First-principles data

At the RPBE on r2SCAN+rVV10 geometries level, single Re adatom on a free-standing pristine 1H-MoS2 monolayer (remark: the same calculation in r2SCAN+rVV10 missed its lab check; a second code binds it more weakly; a lower state that displaces an atom of the sheet isn't counted) shows a binding energy (at its deepest site, against the free atom, positive if bound) of 1.79 eV.
At the PBEsol level, GaN in the sodium chloride structure with Mg occupying 2.08% of the cation positions and O occupying 2.08% of the anion positions (σ = 0, single SQS configuration, Ga47MgN47O) (remark: the same calculation in r2SCAN+rVV10 missed its lab check) shows an energy relative to the wurtzite phase of 822.0 meV per formula unit.
At the HSE06 on r2SCAN geometries level, an O atom (bonded to 2 In, 1 Ga and 1 Zn; 3.99 Å from the defect) at interstitial H (charge -1; as H on metal; nearest metals In at 2.1 Å, In at 2.2 Å, In at 2.2 Å, In at 2.9 Å and Zn at 2.9 Å) in amorphous multicomponent oxide with In, Ga and Zn cations in a mole ratio of 5:1:6 (remark: such values missed their lab check; a learned potential made the glass; usually not the lowest form at this charge) shows a quadrupole coupling C_Q of ¹⁷O of -2.60 MHz.
At the optB88-vdW//rev-vdW-DF2 level, H2O* dissociation to OH* + H* at the (110) surface of molybdenum (remark: not checked against measurements) shows a reaction energy (each species adsorbed separately) of -1.45 eV.
At the B2GP-PLYP-D3(BJ)//ωB97X-D3(BJ) level, the gas-phase dissociative electron attachment e⁻ + NiCl2(cod) → NiCl2⁻ + cod (cod: 1,5-cyclooctadiene) (remark: not checked against measurements) shows a thermochemical threshold energy at 0 K of -2.13 eV.
According to r2SCAN+rVV10, polar orthorhombic HfO2 (space group Pca2₁) ((111) film, equibiaxial strain 0% (tensile positive)) (remark: not checked against measurements) has a mean static permittivity (at fixed strain) of 20.9, a static permittivity normal to the film (at fixed strain) of 21.0, a mean optical permittivity of 4.73, a static permittivity along the long axis a (at fixed strain) of 18.7, a static permittivity along b (at fixed strain) of 22.8 and a static permittivity along the polar axis c (at fixed strain) of 21.3.
At the LDA level, wurtzite ZnO containing 8.33 at.% cadmium relative to total cations (stress-free, single Zn44Cd4O48 special quasirandom structure, lowest-barrier path found without constraints for polarization reversal in 48 formula units) (remark: not checked against measurements) shows a switching barrier of 62.7 meV per formula unit.
According to rev-vdW-DF2, gaseous Sn(C6H10NS2)2(C4H9)2 (C6H10NS2 has SMILES S=C([S-])N1CCCCC1, C4H9 has SMILES [CH2-]CCC) (from the crystal with space group C2/c, 2 formula units per primitive cell) has a dipole moment of 2.67 D, a mean Sn-S bond length of 2.582 Å and a mean Sn-C bond length of 2.188 Å.
At the ωB97M-V/SMD//B3LYP-D4 with no outer waters and a literature proton hydration energy level, the aqueous equilibrium [SnCl3(OH)(H2O)2] ⇌ [SnCl3(OH)2(H2O)]⁻ + H⁺ (remark: this method missed its lab check; the method's mean absolute error on like measurements is 4.1 log units) shows a pKa at 25 °C of -0.2 and a standard Gibbs energy of reaction at 25 °C of -1.0 kJ/mol.
At the ωB97M-V/SMD//B3LYP-D4 with no outer waters level, the binding of HO2⁻ to [Al(HO2)2(H2O)4]⁺ in water to form [Al(HO2)3(H2O)3] and H2O (ligand, in any protonation state: peroxide) (remark: this method missed its lab check; the method's mean absolute error on like measurements is 8.1 log units) shows a log10 of the binding constant at 25 °C of 13.1 and a standard Gibbs energy of reaction at 25 °C of -74.8 kJ/mol.
According to PBEsol, polar orthorhombic Hf0.5Zr0.5O2 doped with 6.25% Y (cation-site basis) with both compensating (1.56%) and uncompensated (1.56%) vacancies on the O sites (σ = 0, single SQS configuration, Hf15Zr15Y2O62) (remark: not checked against measurements) has a Hill bulk modulus of 204 GPa and a Hill shear modulus of 97 GPa.
According to rev-vdW-DF2, the reaction Al(CH3CH(CH2)CH3)(EtCp)* → Al(EtCp)* + CH3CH(CH2)CH3* on Al/Ir-terminated IrAl(110) (remark: this method puts whole depositions too far uphill) has a reaction energy (each species adsorbed separately) of 0.22 eV.
According to PBEsol on HSE06+D3(BJ) geometries, the model's only Hf atom bonded to five O and one S in the amorphous HfO2 in a stack of monolayer MoS2 capped with amorphous HfO2 (remark: atoms' shifts narrowly missed their lab check; one small model of the interface; the frozen core made Hf's shifts 21% too large in test molecules) has an initial-state Hf 4f binding-energy shift (relative to the mean line inside the amorphous HfO2) of -0.14 eV.
At the r2SCAN level, a F_i center in AlMo3 (Pm-3n) (energetically preferred site, F with 1 Al and 3 Mo neighbors, HF as the F source, H2 released) (remark: not checked against measurements) shows a solution energy (without zero-point energy) of 3.89 eV and a solution energy (with zero-point energy) of 3.86 eV.
At the LAK on r2SCAN geometries level, a Zn atom (bonded to 4 O at 1.93 to 2.08 Å) in amorphous multicomponent oxide with In, Ga and Zn cations in a mole ratio of 1:1:2 (pristine, quenched model 3) (remark: such values missed their lab check; a learned potential made the glass) shows a quadrupole coupling C_Q of ⁶⁷Zn of -18.3 MHz.
At the LDA level, antipolar orthorhombic (Pbca) ZrO2 with Mg on 3.12% of the cation sites and compensating vacancies on 1.56% of the O sites (clamped to the polar phase's (001) plane at +3% biaxial strain, in its own lowest orientation, one quasi-random Zr31MgO63 cell) (remark: not checked against measurements) shows a shortest edge of the pseudocubic cell of 4.860 Å, a middle edge of the pseudocubic cell of 5.165 Å and a longest edge of the pseudocubic cell of 5.359 Å.
According to r2SCAN+rVV10, the reaction HF(g) → HF(surface, split or whole) on HF-exposed fluorinated α-Al2O3(0001) (starting surface 15.3 bridging F/nm², HF uptake 4.4 per nm²) (1.37 nm² surface cell) (remark: not checked against measurements; a rebuilt layer, which a real surface needn't reach) has a mean reaction energy (from zero up to this coverage) of -0.67 eV and a mean reaction energy (from 2.9 per nm² up to this coverage) of -0.73 eV.
At the PBE0-D3(BJ)//ωB97X-D3(BJ) level, the gas-phase dissociative ionization e⁻ + WOCl4(AsH3) → WCl4(AsH3) + O⁺ + 2 e⁻ (remark: not checked against measurements) shows a thermochemical threshold energy at 0 K of 19.46 eV.
At the r2SCAN ΔSCF on r2SCAN+rVV10 geometries level, a surface O atom (bonded to 3 Sn; 2.6 Å below the surface's top heavy atom; one of 6 alike) of bare rutile SnO2(110) (remark: its lab check passed, but had no case like this) shows a core-level O 1s binding energy (from the vacuum level, calibrated to one measured line) of 536.42 eV, a core-level O 1s binding-energy shift (relative to the substrate's own line) of -0.52 eV, an initial-state part of the O 1s shift (relative to the substrate's own line) of -0.48 eV and a final-state (screening) part of the O 1s shift (relative to the substrate's own line) of -0.04 eV.
At the rev-vdW-DF2//r2SCAN+rVV10 level, the reaction In(CH3)* + 2 F* → In vacancy + InF2(CH3)(g) at a top In atom (originally bonded to 3 O and 3 F) on fluorinated In2O3(111) surface of the bixbyite phase at a F coverage of 3.4 nm⁻² (1.78 nm² surface cell) (remark: not checked against measurements; a state may be metastable) shows a desorption energy of the etch product of 3.98 eV.
At the ωB97M-V//ωB97X-D3(BJ) level, gaseous CuCp(thf) (name: (cyclopentadienyl)(tetrahydrofuran)copper) shows a change in the cation's energy on relaxing from the neutral's geometry of -0.44 eV.
According to HSE06 on r2SCAN geometries, an H atom (of a hydroxyl; nearest O at 0.973 and 2.82 Å; its O has Zn at 1.94 Å (which has 4 O), Zn at 2.07 Å (4 O), In at 2.38 Å (6 O)) at interstitial H (charge -1; as a hydroxyl; nearest metals In at 2.4 Å, Zn at 2.5 Å, Zn at 2.6 Å, Zn at 2.8 Å and Zn at 2.9 Å) in a-InZnO (In:Zn = 1:3) (remark: such values missed their lab check, which had only other elements; a learned potential made the glass; it may ionize in a larger cell; metals trap two of the electrons, and in HSE06 such forms are almost never as stable as charge +1; includes a lasting rearrangement of the glass) has a quadrupole coupling C_Q of ²H of 0.275 MHz and a field-gradient asymmetry η of 0.03.
At the r2SCAN+rVV10 level, 3-atom Cu cluster on the Ag(111) surface (most stable configuration found, no reaction with the surface) (remark: this method missed its lab check) shows a binding energy per atom against isolated adatoms (positive if bound) of 0.29 eV, an energy to detach one atom as an isolated adatom of 0.62 eV, an energy per atom relative to the bulk metal of 1.09 eV and a binding energy per atom against free atoms (positive if bound) of 3.05 eV.
According to r2SCAN, a S_O-C_O pair in quartz (SiO2) (P3221) (charge 0, C1 symmetry, atom: the defect's C, with 1 S and 2 Si as neighbours) has a single-atom (Einstein) wavenumber (stiffest axis, with all other atoms held) of 1003 cm-1, a single-atom (Einstein) wavenumber (middle axis, with all other atoms held) of 755 cm-1 and a single-atom (Einstein) wavenumber (softest axis, with all other atoms held) of 358 cm-1.
At the r2SCAN-D4//PBE0-D3(BJ) level, the gas-phase reaction AlMe2Cl(SMe2) → AlMe2Cl + Me2S (remark: this method missed its lab check) shows a bond dissociation enthalpy at 298 K of 91.9 kJ/mol.
At the r2SCAN+rVV10 level, one bismuth atom on free-standing monolayer 1H-MoSe2 with a vacancy of one molybdenum and all its six selenium neighbours (remark: not checked against measurements; the empty opening is metastable; the atom falls into the opening, which then holds it; leaving the opening costs more) shows a barrier to pass through the sheet from where it lands of 0.00 eV.
At the a collision-limit estimate on r2SCAN-D4//PBE0-D3(BJ) level, the gas-phase reaction HfF(NMe2)3 → HfF(NMe2)2 + NMe2 (remark: not checked against measurements) shows a log10 of an upper bound on the high-pressure rate constant in s⁻¹ (200 °C) of -20.2, a log10 of an upper bound on the high-pressure rate constant in s⁻¹ (300 °C) of -13.2 and a log10 of an upper bound on the high-pressure rate constant in s⁻¹ (400 °C) of -8.3.
According to optB88-vdW//rev-vdW-DF2, the CH3C(CH2)N + O → CH3C(CH)N + OH reaction with all species adsorbed on Ni(111) (remark: the same calculation in rev-vdW-DF2 missed its lab check) has an activation barrier from the separately adsorbed reactants of 1.35 eV.
According to r2SCAN+rVV10//rev-vdW-DF2, CN on Rh(211) (remark: the same calculation in rev-vdW-DF2 missed its lab check; the slab's lower magnetic state isn't used) has a formation energy (against CH4(g), NH3(g) and H2(g)) of 1.29 eV.
According to LDA, polar Pca2₁ HfO2 containing Al on 6.25% of cation sites together with compensating O-site vacancies on 1.56% of O sites ((111) film, in-plane biaxial strain -1%, a single quasi-random Hf30Al2O63 configuration) (remark: not checked against measurements) has a mean static permittivity (at fixed strain) of 23.0, a static permittivity normal to the film (at fixed strain) of 24.9, a mean optical permittivity of 5.06, a static permittivity along the long axis a (at fixed strain) of 18.9, a static permittivity along b (at fixed strain) of 23.2 and a static permittivity along the polar axis c (at fixed strain) of 26.9.
At the r2SCAN+rVV10 level, La:Hf0.5Zr0.5O2, monoclinic P21/c, with La on 6.25% of cation sites, compensating V_O on 1.56% and uncompensated V_O on 3.12% of O sites (σ = 0, single SQS configuration, Hf15Zr15La2O61) shows an effective coordination number of O of 3.3 and a mean bond length of O of 2.137 Å.
According to r2SCAN + transition-state theory, oxygen vacancy in amorphous indium–zinc oxide (In:Zn atomic ratio 2:1) (168-atom supercell, sample 7) (remark: a learned potential made the glass; not checked against measurements; corrected for the glass's own relaxation) has a log10 of the defect's diffusivity in cm²/s (charge +2, at 100 °C) of -15.7, a log10 of the defect's diffusivity in cm²/s (charge +2, at 200 °C) of -12.8, a log10 of the defect's diffusivity in cm²/s (charge +2, at 300 °C) of -10.8 and a log10 of the defect's diffusivity in cm²/s (charge +2, at 400 °C) of -9.5.